{"formula": "CaSiP2", "sg": "I-42d, No. 122", "xc": "hybrid DFT (HSE06)", "calculated band-gap energy [eV]": 2.05}
{"formula": "LiZr3Pd2N", "sg": "Fd-3m", "xc": "DFT (r2SCAN)", "ΔEf [eV atom⁻¹]": -0.94}
{"formula": "Co3Si", "sg": "P6_3/mmc, No. 194", "xc": "r2SCAN, from the Fermi surface", "⟨ωp⟩ [eV]": 4.75}
{"formula": "Mg2Co5SiB2 (3 1 1) surface", "sg": "P4/mbm, No. 127", "case": "no spin", "xc": "DFT (r2SCAN)", "surface energy [J m⁻²]": 2.51}
{"formula": "GdYBi22Cu8O48", "sg": "P1, No. 1", "xc": "r2SCAN+U", "calculated band-gap energy [eV]": 0.72}
{"formula": "AlGeSe", "sg": "R-3m", "case": "(0001) surface", "xc": "r2SCAN+rVV10", "IP [eV]": 4.55}
{"formula": "Ti12Si17As7", "sg": "Amm2, No. 38", "xc": "DFT (r2SCAN)", "E_coh per atom [eV atom⁻¹]": 4.93, "N(EF) [per eV per atom]": 0.228}
{"formula": "Ta5Se2", "sg": "I4/mmm, No. 139", "xc": "r2SCAN+rVV10", "net magnetization [μB per atom]": 0.00}
{"formula": "TaV2Sn2C2", "sg": "P-3m1, No. 164", "xc": "DFT (PBEsol)", "ΔEf [eV atom⁻¹]": -0.39}
{"formula": "LiTlIn2Se4", "sg": "R-3m", "xc": "r2SCAN+rVV10", "calculated band-gap energy [eV]": 0.72}
{"formula": "Zn12As7Te2", "sg": "C2/m, No. 12", "xc": "DFT (PBEsol)", "G-modulus [GPa]": 25, "E-modulus [GPa]": 66}
{"formula": "Bi31MoAs16S32", "sg": "Pm", "xc": "r2SCAN+rVV10", "G-modulus [GPa]": 23, "E-modulus [GPa]": 57}
{"formula": "Sc4Ir3Hg2 (1 1 0) surface", "sg": "I4/mmm, No. 139", "xc": "DFT (r2SCAN)", "remark": "on (110), with the saddle 0.07 eV below the gas", "activation barrier Ea for dissociative adsorption of H2(g) calculated with the r2SCAN functional [eV]": 0}
{"formula": "Ba2AgScO4", "sg": "P4/mmm", "xc": "the study of doping limits (r2SCAN, against HSE06's band edges)", "n-type dopability limit below the conduction-band minimum (CBM) [eV]": 0.86, "E_pin(p-type) − E_VBM [eV]": 0.64}
{"formula": "Sr2ZrGeO6", "sg": "I4/m, No. 87", "xc": "hybrid DFT (HSE06)", "calculated minimum direct band gap [eV]": 6.01, "calculated Eg (with SOC) [eV]": 5.98}
{"formula": "ZnGa2SiAs4", "sg": "I-42m", "xc": "r2SCAN, without spin-orbit coupling, over all directions", "electron effective mass [m0]": 0.15}
{"formula": "ScAl6BC6", "sg": "R-3m, No. 166", "xc": "DFT (r2SCAN)", "net magnetization [μB per atom]": 0.00}
{"formula": "NaNbO3", "sg": "Cc", "xc": "DFT (r2SCAN)", "net magnetization [μB per atom]": 0.00}
{"formula": "Pd2OsTe6", "sg": "P-31m, No. 162", "xc": "r2SCAN+rVV10", "compression modulus [GPa]": 64}
{"formula": "NaCa4SiS4", "sg": "Pban", "xc": "hybrid DFT (HSE06)", "calculated band-gap energy [eV]": 1.25}
{"formula": "thortveitite-type Sc2Ge2O7", "sg": "C2/m", "case": "(110) surface", "xc": "DFT (r2SCAN)", "surface energy [J m⁻²]": 0.97}
{"formula": "LiCa6Mg4ScS12", "sg": "C2", "case": "(10-2) surface", "xc": "r2SCAN+rVV10", "IP [eV]": 5.33}
{"formula": "LiZn3InS5", "sg": "P1, No. 1", "xc": "r2SCAN+rVV10", "net magnetization [μB per atom]": 0.00}
{"formula": "K5AgPb3I12", "sg": "Pm, No. 6", "xc": "DFT (r2SCAN)", "net magnetization [μB per atom]": 0.00}
{"formula": "Rh2InGa (0 0 1) surface", "sg": "P4/mmm, No. 123", "xc": "DFT (r2SCAN)", "electron work function [eV]": 3.83}
{"formula": "BiVO4", "sg": "P21/m", "xc": "hybrid DFT (HSE06)", "calculated band-gap energy [eV]": 4.06}
{"formula": "CuRu3O12", "sg": "R3c", "xc": "r2SCAN+U", "remark": "the magnetic order is undecided", "net magnetization [μB per atom]": 0.06}
{"formula": "Mo2Tc2C3 (10-13) surface", "sg": "P6_3/mmc, No. 194", "xc": "DFT (r2SCAN)", "electron work function [eV]": 4.43}
{"formula": "Li2Sr2Sn2Te5", "sg": "P-3m1, No. 164", "xc": "r2SCAN+rVV10", "mean atomic volume [Å³ per atom]": 31.4}
{"formula": "Sr16CuZr7O32", "sg": "P2/m, No. 10", "xc": "r2SCAN0", "mean atomic volume [Å³ per atom]": 14.9}
{"formula": "MnFe2Sb2(PO4)5(SO4)", "sg": "P1, No. 1", "xc": "r2SCAN+U", "compression modulus [GPa]": 64}
{"formula": "AlTiTeSe2Cl", "sg": "P-3m1, No. 164", "xc": "r2SCAN+D4", "net magnetization [μB per atom]": 0.00}